Calculated properties

Fe3N4 (space group Fd-3m, #227), in the unit cell of Fe3O4 by DFT-LDA → N(E) within ~0.4 eV of E_F 0.757 states/eV per atom, spin polarization near the Fermi level -22.75 %, maximum atom-resolved spin moment 2.219 μ_B
La2Ni8ZnGa (space group P-6m2, #187) by DFT (PBE) → N(E) within ~0.4 eV of E_F 0.727 states/eV per atom
Ta3W2Cr3N4 (space group P4mm) by r2SCAN meta-GGA → N(E) within ~0.4 eV of E_F 0.346 states/eV per atom
Hf8C3N3 (space group C2/m) by LDA (VWN) → N(E) within ~0.4 eV of E_F 0.448 states/eV per atom